Simulation summary

Pb2MgUO6 (P21/c) by a search for surface states (r²SCAN) (remark: may differ on a face or cut of like energy) → theoretical in-gap extent of unoccupied surface states below the bulk CBM 0.00 eV, theoretical extent of occupied surface states into the band gap 0.00 eV, theoretical energy range of the band gap covered by surface states 0.00 eV
As2 Sr1 Zn2 (P-3m1) by a search for surface states (r²SCAN) → theoretical in-gap extent of unoccupied surface states below the bulk CBM 0.00 eV, theoretical extent of occupied surface states into the band gap 0.00 eV, theoretical energy range of the band gap covered by surface states 0.00 eV
Hg3BeS4 (I-42m) by a search for surface states (r²SCAN) (remark: may differ on a face or cut of like energy) → theoretical in-gap extent of unoccupied surface states below the bulk CBM 0.00 eV, theoretical extent of occupied surface states into the band gap 0.00 eV, theoretical energy range of the band gap covered by surface states 0.00 eV
ordered CuIn0.5Al0.5Se0.5S1.5 (P1) by a search for surface states (r²SCAN) (remark: may differ on a face or cut of like energy) → theoretical in-gap extent of unoccupied surface states below the bulk CBM 0.00 eV, theoretical extent of occupied surface states into the band gap 0.00 eV, theoretical energy range of the band gap covered by surface states 0.00 eV
Ag1 Cu3 In4 Te8 (P1) by a search for surface states (r²SCAN+rVV10) (remark: may differ on a face or cut of like energy; a narrow gap among heavy atoms, without spin-orbit coupling) → theoretical in-gap extent of unoccupied surface states below the bulk CBM 0.00 eV, theoretical extent of occupied surface states into the band gap 0.00 eV, theoretical energy range of the band gap covered by surface states 0.00 eV
wurtzite BP by a search for surface states (r²SCAN) → theoretical in-gap extent of unoccupied surface states below the bulk CBM 0.72 eV, theoretical extent of occupied surface states into the band gap 0.00 eV, theoretical energy range of the band gap covered by surface states 0.72 eV
AgScSe2 (P-3m1) by a search for surface states (r²SCAN) → theoretical in-gap extent of unoccupied surface states below the bulk CBM 0.00 eV, theoretical extent of occupied surface states into the band gap 0.00 eV, theoretical energy range of the band gap covered by surface states 0.00 eV
As1 Ba1 Cd1 F1 (P4/nmm) by a search for surface states (r²SCAN) → theoretical in-gap extent of unoccupied surface states below the bulk CBM 0.00 eV, theoretical extent of occupied surface states into the band gap 0.16 eV, theoretical energy range of the band gap covered by surface states 0.16 eV